Crystal; System; Functional; Remark; Result
a 6-atom Pt cluster on a free monolayer of MoS2, with one top S in 16 missing; lowest form found, unreacted with the surface; HSE06+D3(BJ)//r²SCAN+rVV10; the same calculation in r2SCAN+rVV10 missed its lab check; cluster binding energy per atom with respect to atoms in vacuum (> 0 if bound) 4.47 eV
2-atom Sn cluster on the hydroxylated α-Al2O3(0001) surface (bridging OH density 15.3 nm⁻²); most stable cluster geometry obtained, surface reaction not included; DFT-PBEsol; "the same calculation in r2SCAN+rVV10 missed its lab check; the program warned about an electronic state"; cluster binding energy per atom with respect to atoms in vacuum (> 0 if bound) 2.17 eV
4-atom Au cluster on the clean buckled-dimer Si(100)-p(2×2) surface; most stable cluster geometry obtained, surface reaction not included; HSE06+D3(BJ)//r²SCAN+rVV10; "the same calculation in r2SCAN+rVV10 missed its lab check; rests on an intact structure that is metastable against reacting with the surface; the program warned about an electronic state"; "cluster binding energy per atom with respect to atoms in vacuum (> 0 if bound) 3.38 eV; fragmentation energy into adsorbed clusters of 2 and 2 atoms -0.29 eV"